DFT results

MACE-MPA-0 (machine-learned potential) run on HgMn4S4Te (space group Cm, monoclinic) finished: lowest optical phonon at the zone centre (negative if imaginary) = 30.23 cm⁻¹
GGA-PBEsol run on BiGaO2S (space group P4mm, tetragonal) finished: lowest optical phonon at the zone centre (negative if imaginary) = 110.5 cm⁻¹, mean electronic relative permittivity = 7.219, long-wavelength refractive index (mean over directions) = 2.687, birefringence (extraordinary less ordinary index) = -0.316
SevenNet-l3i5+D3(BJ) (machine-learned potential) run on COSe (space group R3m, rhombohedral) finished: lowest optical phonon at the zone centre (negative if imaginary) = 45.10 cm⁻¹
MACE-MPA-0 (machine-learned potential) run on BaTiSn2O6 (space group P4mm) (remark: doubtful: it relaxed to a cell whose proportions differ from the given one's by over 8%) finished: lowest optical phonon at the zone centre (negative if imaginary) = -100.5 cm⁻¹